r²SCAN+rVV10 run on a parallel bilayer of boron phosphide in Ab Bc stacking, sites lettered from the bottom, anions in capitals (remark: not checked against measurements) finished: electrostatic potential step Δφ across the slab (vacuum above minus below) = 135.6 mV, electrostatic potential offset Δφ of the upper layer relative to the lower (averaged over atomic positions) = 131.9 mV, transferred electron density Δn (bottom layer → top layer) = -4.47 ×10¹² cm⁻²
HSE06-D3(BJ) on r²SCAN+rVV10 geometries run on a bilayer of MoSSe (Se-Mo-S from the bottom) on MoSSe (S-Mo-Se from the bottom) in AbA BcB stacking, at +4% biaxial strain, sites lettered from the bottom, anions in capitals (remark: not checked against measurements) finished: electrostatic potential step Δφ across the slab (vacuum above minus below) = -48.3 mV
optB86b-vdW run on bilayer of BiTeI (I-Bi-Te from the bottom) on BiTeI (Te-Bi-I from the bottom) in AbC AcB stacking, stacking sequence read from the bottom up, capital letters denote anions (remark: not checked against measurements) finished: electrostatic potential step Δφ across the slab (vacuum above minus below) = 5.7 mV, rigid-layer shear (C) mode frequency = 10.4 cm-1, rigid-layer breathing mode frequency = 20.9 cm-1, electrostatic potential offset Δφ of the upper layer relative to the lower (averaged over atomic positions) = 5.8 mV
HSE06-D3(BJ) on r²SCAN+rVV10 geometries run on MoSi2N4/MoSi2N4 bilayer at 0° twist in AbBcBbA BcCaCcB registry, P = 2 GPa along the layer normal, ABC notation starting at the bottom, uppercase for anion sites (remark: not checked against measurements) finished: electrostatic potential step Δφ across the slab (vacuum above minus below) = 183.2 mV
HSE06-D3(BJ) on r²SCAN+rVV10 geometries run on bilayer of SnSSe (S-Sn-Se from the bottom) in AbC BcA stacking, stacking sequence read from the bottom up, capital letters denote anions (remark: not checked against measurements) finished: electrostatic potential step Δφ across the slab (vacuum above minus below) = 614.7 mV
rev-vdW-DF2 run on a bilayer of ZrSSe (Se-Zr-S from the bottom) on ZrS2 midway between AbC AcB and AbC BaC stacking, sites lettered from the bottom, anions in capitals, strained to a common lattice (remark: not checked against measurements) finished: electrostatic potential step Δφ across the slab (vacuum above minus below) = 34.0 mV
rev-vdW-DF2 run on a bilayer of GaSe-type GaInS2 (S-In-Ga-S from the bottom) on HfSe2 in AbC CaaC stacking, sites lettered from the bottom, anions in capitals, strained to a common lattice (remark: not checked against measurements) finished: electrostatic potential step Δφ across the slab (vacuum above minus below) = 368.3 mV
rev-vdW-DF2 run on ZrSSe (S-Zr-Se from the top) on ZrSe2 in the AbC BcA stacking, stacking listed bottom to top, anions in uppercase, layers strained to a common in-plane lattice constant (remark: not checked against measurements) finished: electrostatic potential step Δφ across the slab (vacuum above minus below) = 50.6 mV, rigid-layer shear (C) mode frequency = 10.1 cm-1, rigid-layer breathing mode frequency = 32.7 cm-1
HSE06-D3(BJ) on r²SCAN+rVV10 geometries run on SnSSe (Se-Sn-S from the top) on SnS2 in the AbC BcA stacking, stacking listed bottom to top, anions in uppercase, layers strained to a common in-plane lattice constant (remark: not checked against measurements) finished: electrostatic potential step Δφ across the slab (vacuum above minus below) = 318.4 mV
HSE06-D3(BJ) on r²SCAN+rVV10 geometries run on bilayer of GaSe-type GaInS2 (S-In-Ga-S from the bottom) on SnSe2 in AbC AbbA stacking, stacking listed bottom to top, anions in uppercase, layers strained to a common in-plane lattice constant (remark: not checked against measurements) finished: electrostatic potential step Δφ across the slab (vacuum above minus below) = 347.9 mV
HSE06-D3(BJ) on r²SCAN+rVV10 geometries run on MgCl2 on GaS (antiparallel heterobilayer, AbbA BaC stacking), stacking listed bottom to top, anions in uppercase, layers strained to a common in-plane lattice constant (remark: not checked against measurements) finished: electrostatic potential step Δφ across the slab (vacuum above minus below) = 76.0 mV
HSE06-D3(BJ) on r²SCAN+rVV10 geometries run on an antiparallel bilayer of Bi2Se3 in AbCaB CbAcB stacking, sites lettered from the bottom, anions in capitals (remark: not checked against measurements; rough at this method's coarser settings) finished: electrostatic potential step Δφ across the slab (vacuum above minus below) = 5.7 mV